Crystal; Theory; Remark; log10 of the backward rate constant in site⁻¹ s⁻¹ at 300 °C and unit coverages
decomposition of surface-bound SiH3OH to surface-bound SiH2OH and hydrogen adatom on Ru(10-15); harmonic transition-state theory on optB88-vdW//rev-vdW-DF2; "the same calculation in rev-vdW-DF2 missed its lab check on barriers; a bond is so stretched that an adsorbate may be little more than its pieces; it probably has a faster way to split; no saddle, as the path falls straight to the products; a reactant or product has no intact minimum"; 10.7
decomposition of surface-bound Al(CH3)3Br to surface-bound Al(CH3)3 and bromine adatom on Mo(110); harmonic transition-state theory on r²SCAN+rVV10//rev-vdW-DF2; "the same calculation in rev-vdW-DF2 missed its lab check on barriers; the path may rise further; only an estimate, as no saddle converged; further bonds break past the saddle"; 1.8